compound  case  method  Ti-Cl internuclear distance for the bond broken in going from reactants to products [Å]  Mayer bond index of the Ti-Cl bond that the reaction cleaves  Al-C internuclear distance for the bond broken in going from reactants to products [Å]  Mayer bond index of the Al-C bond that the reaction cleaves  separation of the titanium and carbon atoms between which the reaction forms a bond [Å]  Mayer bond index of the Ti-C bond that the reaction creates
the product complex of the gas-phase ligand exchange Ti(N(CH3)2)2Cl2 + Al(CH3)3 → Ti(N(CH3)2)2(CH3)Cl + Al(CH3)2Cl  singlet  ωB97X-D3(BJ)  2.56  0.54  3.96  0.00  2.06  1.26